Calculated properties

At the transition-state theory on ωB97M-V//r²SCAN+rVV10 with a CCSD(T) cluster correction level, the ligand transfer F* + BI3 → I* + BFI2, which hands I to a top Si atom (originally bonded to 3 O and 1 F) on α-cristobalite SiO2(101) with 4.9 F atoms per nm² (A = 1.63 nm² per surface cell) (remark: r2SCAN+rVV10 missed its lab check on barriers) shows a log10 of the rate of crossing the barrier in s⁻¹ (from the gas at 1 Torr, per free site, 150 °C) of -15.4, a log10 of the rate of crossing the barrier in s⁻¹ (from the gas at 1 Torr, per free site, 250 °C) of -12.4, a log10 of the rate of crossing the barrier in s⁻¹ (from the gas at 1 Torr, per free site, 350 °C) of -10.4, a log10 of the rate constant of crossing the barrier in s⁻¹ (from the adsorbed state, 150 °C) of -7.4, a log10 of the rate constant of crossing the barrier in s⁻¹ (from the adsorbed state, 250 °C) of -3.7 and a log10 of the rate constant of crossing the barrier in s⁻¹ (from the adsorbed state, 350 °C) of -1.2.